According to GGA-PBEsol, Cs<sub>2</sub>AgYBr<sub>6</sub> (space group P4/mmm) (P4/mmm ordered phase, 33% dissimilar pairs) has an energy relative to the ordered Fm-3m structure of 46.18 meV atom⁻¹.
According to PBE0, ScPb<sub>2</sub>SbO<sub>6</sub> (space group P4/mmm) (P4/mmm ordered phase, 67% dissimilar pairs) (remark: doubtful: it includes the strain energy of another functional's geometry) has an energy relative to the ordered Fm-3m structure of 44.57 meV atom⁻¹.
At the PET-OMAD-S (machine-learned potential) level, BaCaTi2O6 (space group P4/mmm) (P4/mmm order with 67% unlike pairs) shows an energy relative to the ordered Fm-3m structure of -6.793 meV atom⁻¹.
At the PET-MAD-S 1.6 (machine-learned potential) level, WMoO<sub>6</sub> (space group P4/mmm) (P4/mmm ordered phase, 33% dissimilar pairs) shows an energy relative to the ordered Fm-3m structure of -5.338 meV atom⁻¹.
At the optB88-vdW level, Ru<sub>2</sub>CoSn (space group Pm-3m) (remark: doubtful: it includes the strain energy of another functional's geometry) shows an energy relative to the ordered Fm-3m structure of 50.91 meV atom⁻¹.
At the WC level, Cs<sub>2</sub>AgYF<sub>6</sub> (space group P4/mmm) (P4/mmm ordered phase, 33% dissimilar pairs) (remark: doubtful: it includes the strain energy of another functional's geometry) shows an energy relative to the ordered Fm-3m structure of 38.71 meV atom⁻¹.
At the r²SCAN level, Sr<sub>2</sub>TiSnO<sub>6</sub> (space group P4/mmm) (P4/mmm ordered phase, 33% dissimilar pairs) (remark: doubtful: it includes the strain energy of another functional's geometry) shows an energy relative to the ordered Fm-3m structure of 8.360 meV atom⁻¹.
At the PET-OMat-S (machine-learned potential) level, Ca<sub>6</sub>SnGeO<sub>2</sub> (space group P4/mmm) (P4/mmm ordered phase, 67% dissimilar pairs) shows an energy relative to the ordered Fm-3m structure of -1.638 meV atom⁻¹.
According to rigid-ion Morse (force field), BaSrTi<sub>2</sub>O<sub>6</sub> (BST50) (space group P4/mmm) (P4/mmm ordered phase, 67% dissimilar pairs) has an energy relative to the ordered Fm-3m structure of -3.006 meV atom⁻¹.
According to r2SCAN+SOC, Cs<sub>2</sub>LiYCl<sub>6</sub> (CLYC) (space group P4/mmm) (P4/mmm ordered phase, 33% dissimilar pairs) (remark: doubtful: it includes the strain energy of another functional's geometry) has an energy relative to the ordered Fm-3m structure of 77.11 meV atom⁻¹.
At the GGA-PBE level, Cs<sub>2</sub>AuAsI<sub>6</sub> (space group P4/mmm) (P4/mmm ordered phase, 33% dissimilar pairs) (remark: doubtful: it includes the strain energy of another functional's geometry) shows an energy relative to the ordered Fm-3m structure of 11.87 meV atom⁻¹.